{"compound": "SrTe", "space_group": "P6₃/mmc", "method": "vdW-DF-cx", "atomic volume [Å^3/atom]": 37.1}
{"compound": "cubic Ca2Sn", "space_group": "Fm-3m", "system": "+2% uniaxial strain along [001], other dimensions held", "method": "PBEsol", "E(ε) − E(0) [meV/atom]": 2.715, "σ_uniaxial (tensile > 0) [GPa]": 1.295}
{"compound": "Ni₂PdRhGe₂", "space_group": "P4mm", "method": "PBEsol", "compression modulus [GPa]": 204}
{"compound": "YTiB4", "space_group": "P6/mmm", "method": "HSE06", "density of states within about 0.2 eV of the Fermi energy [states/eV per atom]": 0.206, "shear modulus (VRH average) [GPa]": 227.6, "VRH-averaged elastic modulus E [GPa]": 504.2, "second-order elastic constant C11 [GPa]": 551.2, "second-order elastic constant C12 [GPa]": 33.70, "second-order elastic constant C13 [GPa]": 81.63}